We ran HLE16 on the As2CdSr2 (100) surface (Cmc21) (4.4 Å film) and found that its electron affinity is 2.67 eV.
We ran v2-sregTM on a freestanding sheet of Hf2NbTe6 and found that its density of states within about 0.4 eV of the Fermi level is 0.500 states/eV per atom.
When Bi replacing Pb (BiPb) (site 2 of 3) in ordered PbSe0.25Te0.75 (Pmmm) (1 in 16) is calculated with optB86b-vdW (remark: doubtful: it includes the strain energy of another functional's geometry), the substitution energy is 0.67 eV.
We ran HSEsol on the Ca2InZn3 (010) surface (Cm) (9.1 Å film) (remark: doubtful: it includes the strain energy of another functional's geometry) and found that its surface energy is 1.00 J/m².